Computed values

Within r2SCAN+rVV10, Cs3NpO2Cl4 (100) in #15 (outermost layer a half layer of Cs, subsurface Cl) is found to have an outer atoms move out from slab middle (Cs) of -0.14 Å. B-site Si in barium zirconium borate in #148 was studied in hybrid DFT (HSE06), where its transition level above valence band (+1/0) equals 3.70 eV, its transition level below conduction band (+1/0) equals 2.36 eV, its transition level above valence band (0/-1) equals 4.08 eV and its transition level below conduction band (0/-1) equals 1.97 eV.